{"formula": "AgInPtO4", "sg": "Imma", "case": "point defect Pb_In, 1 in 4", "xc": "DFT-r2SCAN", "remark": "doubtful: the moment doesn't fit the electron count, so bands are partly filled on this k-mesh", "net magnetic moment of the simulation cell (spin only) [μB]": 0.666, "largest single-site spin moment (m_max) [μB]": 0.079}
{"formula": "Ir2PdGa3", "sg": "P4/mmm", "case": "(110) surface, 8.2 Å film", "xc": "PET-OMat-S (machine-learned potential)", "γ_surf [J/m²]": 1.17}
{"formula": "MgHgZnS3", "sg": "P3m1", "case": "point defect Bi_Hg (site 2 of 2), 1 in 8", "xc": "mBEEF", "remark": "doubtful: the moment doesn't fit the electron count, so bands are partly filled on this k-mesh", "net magnetic moment of the simulation cell (spin only) [μB]": 0.777, "largest single-site spin moment (m_max) [μB]": 0.078}
{"formula": "Ni3Cu4", "sg": "C2/m", "case": "(1 0 0) surface plane, 8.2 Å film", "xc": "BEEF-vdW", "work function φ [eV]": 4.85}
{"formula": "CsAgRuBr5Cl", "sg": "P1", "xc": "PET-OMat-S (machine-learned potential)", "polycrystalline transverse sound velocity [km s⁻¹]": 0.933, "Debye temperature from elastic wave velocities [K]": 92.95}
{"formula": "Nb2S3", "sg": "C2/m", "xc": "DFT-PBEsol", "mean atomic volume [A^3/atom]": 17.2}
{"formula": "LaYO2Te", "sg": "I4mm", "case": "(1 0 0) surface plane, 8.0 Å film", "xc": "r2SCAN+rVV10", "E_vac − E_CBM [eV]": 1.27}
{"formula": "Sr2Pt3InGe4", "sg": "P-4m2", "case": "point defect Pt_Ge^{×} (site 2 of 3), 30-atom cell, from the pure elements", "xc": "DFT-PBEsol", "E_form [eV]": 0.81}